When ScTa4B6 (space group Cmmm) is calculated with r2SCAN meta-GGA, the N(E_F) with SOC is 0.17 per eV per atom and the cohesive energy E_c including the spin-orbit interaction is 7.37 eV atom⁻¹.

When Zr4IrAl (space group I422) is calculated with r2SCAN meta-GGA, the N(E_F) with SOC is 0.82 per eV per atom and the cohesive energy E_c including the spin-orbit interaction is 5.91 eV atom⁻¹.

When Hf2Ge (space group I4/mcm) is calculated with r2SCAN meta-GGA, the N(E_F) with SOC is 0.37 per eV per atom.

We ran r2SCAN meta-GGA on Ta2RuPt (space group C2/m) and found that its N(E_F) with SOC is 0.68 per eV per atom and its cohesive energy E_c including the spin-orbit interaction is 7.06 eV atom⁻¹.

When Ba3PbFe2O9 (space group P-3m1) is calculated with r2SCAN+U, the N(E_F) with SOC is 0.14 per eV per atom.

When LaRhPt (space group Imma) is calculated with r2SCAN meta-GGA, the N(E_F) with SOC is 0.61 per eV per atom and the cohesive energy E_c including the spin-orbit interaction is 5.72 eV atom⁻¹.

We ran r2SCAN meta-GGA on BaIrPdAs2 (space group I-4m2) and found that its N(E_F) with SOC is 0.66 per eV per atom.

We ran r2SCAN meta-GGA on La3Pt2Au4 (space group C2/m) and found that its N(E_F) with SOC is 0.54 per eV per atom.

When Mg4In3Bi4 (space group Immm) is calculated with r2SCAN+rVV10, the N(E_F) with SOC is 0.32 per eV per atom.

We ran r2SCAN meta-GGA on Y3Au4Si4 (space group Immm) and found that its N(E_F) with SOC is 0.32 per eV per atom.

We ran r2SCAN meta-GGA on Ta5In (space group Cmmm) and found that its N(E_F) with SOC is 0.90 per eV per atom.

When Ag2Au3 (space group I4/mmm) is calculated with r2SCAN meta-GGA, the N(E_F) with SOC is 0.26 per eV per atom.

When V15WFe4 (space group P4/mmm) is calculated with r2SCAN meta-GGA, the N(E_F) with SOC is 0.89 per eV per atom and the cohesive energy E_c including the spin-orbit interaction is 4.83 eV atom⁻¹.

When TaFe4Cu (space group F-43m) is calculated with r2SCAN meta-GGA, the N(E_F) with SOC is 1.12 per eV per atom and the cohesive energy E_c including the spin-orbit interaction is 4.89 eV atom⁻¹.

We ran r2SCAN meta-GGA on PdAg2Au4 (space group Cmmm) and found that its N(E_F) with SOC is 0.33 per eV per atom.

We ran r2SCAN meta-GGA on SrBiUO2 (space group I4mm) and found that its N(E_F) with SOC is 0.47 per eV per atom.